{"formula": "Pt9CrHf2", "sg": "P4/mmm", "xc": "r2SCAN meta-GGA", "avg. Bader vol. (Hf) [Å³]": 11.2, "avg. Bader vol. (Cr) [Å³]": 9.9, "avg. Bader vol. (Pt) [Å³]": 17.3}
{"formula": "AuZr6C4", "sg": "Cmcm", "xc": "r2SCAN meta-GGA", "volume per atom [Å³ per atom]": 15}
{"formula": "Pd3CrS4", "sg": "P-43m", "xc": "r2SCAN meta-GGA", "remark": "metallic, and in good metals electrons carry most of the heat", "B/G ratio": 5.53, "longitudinal elastic wave velocity (v_l) [km/s]": 3.75, "v_t [km/s]": 1.43, "average sound velocity [km/s]": 1.62, "θ_Debye [K]": 173, "κ_min [W/(m·K)]": 0.47}
{"formula": "Pd3LiFr2F12", "sg": "R-3m", "xc": "r2SCAN meta-GGA", "density of states effective mass for electrons [mₑ]": 1.9, "N_c at 300 K [per cm³]": 6.3e+19, "energy difference from the first conduction band to the next with the same spin [eV]": 0.24, "E_CBM(opposite spin) − E_CBM [eV]": 0.03, "hole effective mass m_p* [mₑ]": 1.6, "hole DOS mass m_dh [mₑ]": 2.1}
{"formula": "TlCoIrCl6", "sg": "C2", "xc": "r2SCAN+U+rVV10", "volume per atom [Å³ per atom]": 26}
{"formula": "Mo2Ti4C3Sb3", "sg": "C2/c", "xc": "r2SCAN meta-GGA", "volume per atom [Å³ per atom]": 15}
{"formula": "Mg2Cs2Te3", "sg": "C2/m", "xc": "r2SCAN + spin-orbit coupling", "SOC-corrected r2SCAN band gap [eV]": 2.20}
{"formula": "Ni4FeY", "sg": "P-6m2", "xc": "r2SCAN meta-GGA", "enthalpy of formation [eV/atom]": -0.2}